cubic Ba-Cd-In compound Ba2CdIn (Fm-3m, no. 225) | DFT-LDA | net magnetization: 0.00 μB per atom
hexagonal Ca-Ga-Sn compound CaGaSn (P-6m2, no. 187) | r²SCAN | atomic volume: 26.0 Å3/atom
orthorhombic Li-Ba-Pb compound Li2BaPb (Pmmn, no. 59) | HSE | computed bandgap energy: 0.00 eV
tetragonal niobium nickel telluride (NbNi6Te2) (I4mm, no. 107) | r²SCAN | net magnetization: 0.00 μB per atom
LiCuSn2 (P4/mmm) | GGA-PBEsol | calculated density: 6.62 g/cm3 | DOS at the Fermi level: 0.33 per eV per atom
trigonal SmSiBO5 (P31, no. 144) | HSE (remark: 4f levels left out) | computed smallest valence-to-conduction band separation at the same k-point: 7.27 eV
orthorhombic Ba-Ru-Ga compound BaRu2Ga2 (Fddd, no. 70) | GGA-PBEsol | formation energy per atom: -0.12 eV per atom
monoclinic scandium rhodium palladium hydride (ScRhPd2H2) (C2, no. 5) | r²SCAN | formation energy per atom: -0.56 eV per atom
trigonal lithium gallium fluoride (LiGaF3) (P-31m, no. 162) | r²SCAN | calculated density: 3.35 g/cm3 | formation energy with respect to competing phases: 21 meV/atom | cohesive energy of the solid: 4.23 eV per atom
ilmenite-type TiSnO3 (R-3, no. 148) | r²SCAN+rVV10 | calculated density: 4.69 g/cm3 | formation energy with respect to competing phases: 27 meV/atom | cohesive energy of the solid: 5.97 eV per atom
Sc2Ge2O7 (C2/c) | r²SCAN | formation energy per atom: -2.74 eV per atom
AlSeCl (P21/m) | r²SCAN+rVV10 | atomic volume: 26.3 Å3/atom
tetragonal magnesium aluminum telluride (MgAl6Te2) (P-4m2, no. 115) | GGA-PBEsol | formation energy per atom: -0.03 eV per atom
monoclinic yttrium tantalum oxide (YTaO4) (P2/c, no. 13), temperature: 300 | Boltzmann equation in PET-MAD, on a structure that the potential relaxed and DFT didn't | average phonon thermal conductivity at 300 K from Boltzmann transport with an ML potential: 6.93 W/(m·K) | MLIP-BTE lattice thermal conductivity κL in the best-conducting direction at 300 K: 8.42 W/(m·K) | Boltzmann-transport lattice thermal conductivity κl along the poorest-conducting direction at 300 K from a machine-learned force field: 4.82 W/(m·K) | MLIP-based Boltzmann-transport lattice thermal conductivity anisotropy (highest/lowest direction) at 300 K: 1.75 | average lattice thermal conductivity without isotope scattering at 300 K from the Boltzmann transport equation with a machine-learned interatomic potential: 6.93 W/(m·K) | avg. phonon linewidth/frequency (300 K, BTE, ML potential): 1.9 %
monoclinic molybdenum phosphide (MoP2) (C2/m, no. 12) | r²SCAN+rVV10 | current spin polarisation (positive for majority spin): 0.0 % | r.m.s. velocity on the Fermi surface: 4.27 10⁵ m/s | minimum plasma frequency over all directions: 1.83 eV | ρ × λ: 32.2 10⁻¹⁶ Ω m² | best-axis ρλ product: 17.8 10⁻¹⁶ Ω m² | resistivity–mean free path product along the least favorable axis: 56.0 10⁻¹⁶ Ω m²
orthorhombic Ba-Ir-In compound BaIrIn2 (Cmcm, no. 63) | r²SCAN | calculated density: 8.81 g/cm3 | formation energy with respect to competing phases: -5 meV/atom | cohesive energy of the solid: 3.99 eV per atom | DOS at the Fermi level: 0.48 per eV per atom
SnBrF (Pnma) | r²SCAN+rVV10 | computed bandgap energy: 3.14 eV
hexagonal Hg-Pb-Bi compound HgPbBi (P-6m2, no. 187) | r²SCAN | computed bandgap energy: 0.00 eV
triclinic KUO2(BO3) (P1, no. 1), no spin | r²SCAN+rVV10 | calculated density: 5.02 g/cm3 | cohesive energy of the solid: 6.35 eV per atom
RbAuC4 (Fmmm) | r²SCAN+rVV10 | calculated density: 5.21 g/cm3 | formation energy with respect to competing phases: -2 meV/atom | cohesive energy of the solid: 6.02 eV per atom | DOS at the Fermi level: 0.17 per eV per atom
tetragonal ZrCuSiAs (P4/nmm, no. 129) | r²SCAN+rVV10 | formation energy per atom: -0.70 eV per atom
BaIr2In9 (P6/mmm) | GGA-PBEsol | calculated density: 8.86 g/cm3 | DOS at the Fermi level: 0.17 per eV per atom
tetragonal hafnium ruthenium silicide (HfRu2Si2) (I4/mmm, no. 139) | r²SCAN | net magnetization: 0.00 μB per atom
monoclinic potassium copper gold arsenide (K3Cu2AuAs2) (C2/m, no. 12) | r²SCAN+rVV10 | net magnetization: 0.00 μB per atom
rhombohedral thallium scandium selenide (TlScSe2) (R-3m, no. 166) | r²SCAN+rVV10 | calculated density: 6.59 g/cm3 | cohesive energy of the solid: 4.45 eV per atom
PdPtPo2 (P-3m1) | GGA-PBE | calculated density: 12.41 g/cm3 | cohesive energy of the solid: 3.73 eV per atom | DOS at the Fermi level: 0.56 per eV per atom
orthorhombic NaSnTeI (Pmm2, no. 25) | r²SCAN+rVV10 | computed Kane energy parameter of the lowest vertical band-to-band transition: 2.22 eV
TiO (Pm-3m) | r²SCAN+rVV10 | formation energy per atom: -2.71 eV per atom; vs expt.: TiO (phase not stated): formation enthalpy -2.68 eV/atom (298 K)
wulfenite (PbMoO4) (I41/a) | G0W0 with spin-orbit coupling | computed bandgap energy: 4.25 eV
NaLaRhH6 (P42/mmc) | r²SCAN+rVV10 | calculated density: 4.70 g/cm3 | formation energy with respect to competing phases: 8 meV/atom | cohesive energy of the solid: 3.34 eV per atom | DOS at the Fermi level: 0.04 per eV per atom
tetragonal lithium gold vanadium sulfide (Li2AuVS4) (P-42m, no. 111) | r²SCAN | atomic volume: 25.3 Å3/atom
Cu4TiS4 (I-42m) | r²SCAN | computed bandgap energy: 1.59 eV